Calculated properties

Cs2Pb2Cl3Br3 (space group P-4m2) | GGA-PBEsol | mean electron mass 0.25 m_e
Li6TeO6 (space group R-3), +2.4% biaxial strain in the (0001) plane | GLLB-SC | mean electron mass 0.85 m_e
BaInAs (space group P3m1) | r²SCAN | mean electron mass 0.45 m_e
Ba10P5ClBr4 (space group R-3m) | AM05 | mean electron mass 0.47 m_e
In2ScAlN4 (space group Pm), +1% biaxial strain in the (100) plane | GGA-PBEsol | mean electron mass 0.15 m_e
NaSrLaTeO6 (space group F-43m) | r²SCAN (remark: doubtful) | mean electron mass 5.02 m_e
ScAl5N6 (space group P3m1) | GGA-PBEsol | mean electron mass 0.97 m_e
Li2AgCl3 (space group C2/m) | BLYP | mean electron mass 0.46 m_e
MgCdZnS3 (space group P3m1) | PBE+D3 | mean electron mass 0.19 m_e
CdZn3SSe3 (space group R3m), -1% uniaxial strain along [1-100] | LDA | mean electron mass 0.10 m_e
InGa3Se3S (space group P3m1) | PBEsol+D3(BJ) | mean electron mass 0.11 m_e
Ba4InNbO8 (space group C2/m), +3% biaxial strain in the (100) plane | r²SCAN (remark: doubtful) | mean electron mass 1.98 m_e